Calculated properties

| crystal | case | theory | remark | pre-reaction HOMO level of the slab relative to E_vac [eV] | slab LUMO energy relative to vacuum before the reaction step [eV] |
|---|---|---|---|---|---|
| α-cristobalite SiO₂(101) with a single-silanol surface concentration of 4.9 × 10¹⁴ cm⁻² | reaction In-O-H* + TiCl4 → In-O-TiCl3* + HCl (next cycle's ligand exchange; following O-H* + InMe3 → O-InMe2* + CH4 and then O-InMe2* + H2O → O-InMe(OH)* + CH4 and then O-InMe(OH)* + H2O → O-In(OH)2* + CH4; the grafted In is bonded to one O and one OH of the surface), in-plane supercell area of 1.63 nm² | r2SCAN+rVV10 | the starting surface has a lower form | -7.62 | -2.60 |